DFT (r2SCAN) gives Ag₂CdSnSTe₃ (space group Cc) a shear modulus (VRH average) of 13.21 GPa, an E_Hill of 35.89 GPa, a Hill-averaged Poisson ratio of 0.358, a longitudinal wave speed cL in a polycrystal of 3.235 km s⁻¹ and a speed of sound (shear waves, polycrystal) of 1.522 km s⁻¹.

MACE-MPA-0 (machine-learned potential) gives Zr₅NiZn₄ (space group P4/mmm) a shear modulus (VRH average) of 36.83 GPa, an E_Hill of 99.27 GPa, a c11 of 135.9 GPa, a c12 of 96.13 GPa, a c13 of 94.99 GPa and a c33 of 134.7 GPa.

DFT (r2SCAN) gives KHCl₂ (space group R-3m) (constrained to the KHBr₂ lattice) a shear modulus (VRH average) of 3.01 GPa, an E_Hill of 7.19 GPa, a c11 of 6.78 GPa, a c12 of 1.55 GPa and a c13 of 1.36 GPa.

SevenNet-0 (machine-learned potential) gives La₄In₅Se₁₃ (space group Pbam) a shear modulus (VRH average) of 16.34 GPa, an E_Hill of 44.19 GPa, a Hill-averaged Poisson ratio of 0.352, a longitudinal wave speed cL in a polycrystal of 3.500 km s⁻¹, a speed of sound (shear waves, polycrystal) of 1.671 km s⁻¹ and a θD from the mean sound velocity of 184.7 K.